First-principles data

formula, system, theory, remark, result
clean m-HfO2(-111), "Zn atom (bonded to 2 C, and to 2 O of the surface) of intact adsorbed ZnEt2, coverage 0.76 per nm²", PBEsol ΔSCF on r2SCAN+rVV10 geometries, not checked against measurements, core-level Zn 2p3/2 binding-energy shift (relative to Zn bonded to 2 C in gaseous ZnEt2) -2.02 eV
hydroxylated (0001) slab of wurtzite ZnO (bridging OH: 5.6 nm⁻²), "surface Zn atom (bonded to 3 O, and to N of the adsorbate; 1.1 Å below the adsorbate-free surface's top heavy atom) beside the adsorbed product of the step O-H* + Hf(NMe2)4 → O-Hf(NMe2)3* + HNMe2, coverage 0.92 per nm²", PBEsol ΔSCF on r2SCAN+rVV10 geometries, "its lab check passed, but had no case like this; the slab has an unscreened polarization field; the slab's own field lowers the top's lines by roughly 0.2 eV against the substrate's; the product may have lower forms", Zn 2p3/2 binding energy shift relative to the substrate peak 0.11 eV
amorphous InGaZnO4 with 6.9 OH per nm², "surface Zn atom (bonded to 3 O, and to O of the adsorbate; 3.4 Å below the adsorbate-free surface's top heavy atom) beside the adsorbed product of the step O-Zr(NEtMe)3* + H2O → O-Zr(NEtMe)2(OH)* + HNEtMe (earlier: Zr(NEtMe)4 binds at O-H and loses NEtMe as HNEtMe), coverage 0.86 per nm²", r2SCAN ΔSCF on r2SCAN+rVV10 geometries, "its lab check passed, but had no case like this; one small patch, and a learned potential made the glass; the surface is metastable, as it has a lower form; the product may have lower forms", Zn 2p3/2 binding energy shift relative to the substrate peak 0.02 eV; initial-state part of BE(Zn 2p3/2) − BE(substrate Zn 2p3/2) -0.06 eV; final-state (screening) contribution to the Zn 2p3/2 binding energy shift from the substrate line 0.08 eV
"hydroxylated α-Al2O3(0001), with 15.3 bridging OH per nm²", "Zn atom (bonded to 2 C, and to O of the surface) of intact adsorbed ZnEt2, coverage 0.73 per nm²", r2SCAN ΔSCF on r2SCAN+rVV10 geometries, not checked against measurements, core-level Zn 2p3/2 binding-energy shift (relative to Zn bonded to 2 C in gaseous ZnEt2) -2.41 eV; initial-state part of the Zn 2p3/2 shift (relative to Zn bonded to 2 C in gaseous ZnEt2) -1.51 eV; final-state (screening) part of the Zn 2p3/2 shift (relative to Zn bonded to 2 C in gaseous ZnEt2) -0.90 eV